Calculated properties

Q: What does HSE06 give for a (100) slab of S2SnSr (space group Pmn2_1, no. 31) (4.1-Å-thick slab)?
A: The electron affinity is 2.21 eV.

Q: What does PBEsol+D3 give for a (11-20) slab of cesium hexafluoroaurate (space group R-3m, no. 166) (8.1-Å-thick slab)?
A: The electron affinity is 6.66 eV.

Task: estimate the LDA result for the (100) surface of Ag2HgSI2 (space group Cmc21) (20.3 Å film).
Answer: electron affinity 4.59 eV

Q: What does r²SCAN+SOC give for a (111) slab of Ra2Sn (space group Fm-3m, no. 225) (9.8-Å-thick slab)?
A: The electron affinity is 1.92 eV.

Task: estimate the HISS result for a nanosheet of Mo2S2SeTe (remark: doubtful).
Answer: electron affinity 3.57 eV

Task: estimate the r²SCAN result for a (010) slab of I2PdSe (space group P-1, no. 2) (19.0-Å-thick slab).
Answer: electron affinity 5.72 eV

Q: What does r²SCAN+D4 give for a (100) slab of Cd3Mg2S5 (space group Imm2, no. 44) (8.1-Å-thick slab)?
A: The electron affinity is 3.71 eV.

Task: estimate the PBEsol result for a (10-11) slab of O6Os2Sr (space group P-31m, no. 162) (6.8-Å-thick slab).
Answer: electron affinity 4.00 eV